First-principles data

According to vdW-DF-cx, Bi26ThSe19S3 in R3, no. 146 has a ΔH_f of -0.34 eV/atom.
At the r2SCAN+rVV10 level, Sc2Zr2C3Cl2 in P-3m1, no. 164 shows a calculated E_gap of 0.00 eV.
At the DFT-HSE06 level, ordered Sc0.0625Ga0.9375N in I-43m, no. 217 shows a calculated band gap including spin-orbit coupling of 3.16 eV, a density of 5.90 g cm⁻³ and a formation energy ΔE_cp relative to the most competing phases of 46 meV per atom.
At the derived from HSE06, and from the study of doping limits (r2SCAN, against HSE06's band edges) level, Zn4PS2Br in I-42m, no. 121 shows an energy span from the hole-doping limit to the electron-doping limit of 0.48 eV.
At the DFT-r2SCAN level, β-HfB2O5 shows an energy gain upon hole self-trapping of 0.73 eV and a position of the hole polaron level relative to the valence band edge of 1.92 eV.
According to r2SCAN+rVV10, a neutral Se vacancy in ordered SrTe0.5Se0.5 in R-3m, no. 166 has a change in net magnetic moment per vacancy of 0.00 μB.
At the r2SCAN+rVV10 level, Cs2HfNiAs2 in P-4m2, no. 115 shows a density of 5.04 g cm⁻³, a cohesive energy of 3.89 eV/atom and a density of states at the Fermi level of 0.402 per eV per atom.
According to r2SCAN+rVV10, Hg3As2Se6 in I-43m has a density of 6.15 g cm⁻³.
At the DFT-r2SCAN level, YBe2AlB12 in C2/c, no. 15 shows a K_0 of 192 GPa.
At the DFT-r2SCAN level, La3Nb8O24 in C2/m, no. 12 shows a volume of 14.0 A^3/atom.
According to r2SCAN+rVV10, AcCdAsSe in Pmmn, no. 59 has a volume of 28.6 A^3/atom.
According to DFT-r2SCAN, Ti3Ru4Si in Im-3m has a net magnetization of 0.00 μ_B/atom.
According to DFT-r2SCAN, TaNiIn in F-43m has a density of 11.20 g cm⁻³, a formation energy ΔE_cp relative to the most competing phases of 114 meV per atom and a cohesive energy of 5.11 eV/atom.
At the DFT-r2SCAN level, Zr5Ge2 in C2/c, no. 15 shows a volume of 21.1 A^3/atom.
At the r2SCAN+rVV10 level, Ta2VO3(AsO4)3 (001) in P-1, no. 2 shows an electron affinity (semilocal DFT) of 7.39 eV and a VBM depth below vacuum (semi-local functional) of 9.63 eV.
According to DFT-r2SCAN, Sr2TiGeO6 in P4/mmm, no. 123 has a density of 5.67 g cm⁻³ and a cohesive energy of 5.88 eV/atom.